Computed values

GaBNP (Pmc2$_{1}$), silicon-for-boron substitution, substitution level 1/8 | HSE (remark: doubtful: it includes the strain energy of another functional's geometry) | ΔE$_{sub}$ 0.77 eV
CsRbZn2P2 (P-3m1), K substituting for Cs, 1 in 4 | HSE (remark: doubtful: it includes the strain energy of another functional's geometry) | ΔE$_{sub}$ -0.01 eV
intermetallic Mg$_{4}$Zn$_{3}$ (P6$_{3}$/m) | GGA-PBEsol | incompressibility 50 GPa
L12 Pt$_{3}$Cr, cobalt-for-platinum substitution, substitution level 1/24 | HSE | largest local spin magnetic moment μ$_{spin}$ 3.470 μ_B
indium aluminum antimonide (In$_{3}$Al$_{2}$Sb$_{5}$) (I$\bar{4}$m2), (1 0 0) surface, slab thickness = 9.0 Å | r²SCAN | surface energy σ 0.51 J/m2
strontium lead telluride (SrPb$_{2}$Te$_{3}$) (P$\bar{3}$m1) | GGA-PBEsol | elastic stiffness constant C$_{13}$ 32.91 GPa | elastic stiffness constant C$_{33}$ 60.63 GPa | elastic stiffness constant C$_{44}$ 38.31 GPa | Voigt-Reuss-Hill Poisson ratio ν$_{VRH}$ 0.262 | longitudinal sound velocity v$_{l}$ (polycrystalline) 3.201 km s⁻¹ | transverse acoustic velocity v$_{T}$ in polycrystalline form 1.818 km s⁻¹
Cd7ZnSeTe7 (R3m) | GGA-PBEsol | calculated largest spacing between adjacent energy levels near the Fermi level 0.387 eV | calculated E$_{LUMO}$ − E$_{HOMO}$ 0.387 eV
niobium nickel antimonide (Nb$_{3}$Ni$_{5}$Sb$_{5}$) (C2), (1 0 0) surface, slab thickness = 9.2 Å | HSE (remark: doubtful: it includes the strain energy of another functional's geometry) | surface energy σ 1.73 J/m2
intermetallic RuCuAl$_{3}$ (I4mm) | GGA-PBEsol | cell length a 3.127 Å | cell length c 13.82 Å
V2CdBr6 (C2/m), sheet, 2 layers | HSE06+D3 (remark: not the ground state) | cleavage energy E$_{cl}$ 0.16 J/m2
intermetallic Nb$_{2}$Co$_{2}$In (P4/mbm), (1 0 0) surface, slab thickness = 14.0 Å | DFT-LDA | D(E) averaged from about 0.2 eV below to about 0.2 eV above E$_{F}$ 0.863 states/eV per atom
tungsten ruthenium boride (W$_{2}$RuB$_{2}$) (P4/mbm) | OFR2 | D(E) averaged from about 0.4 eV below to about 0.4 eV above E$_{F}$ 0.576 states/eV per atom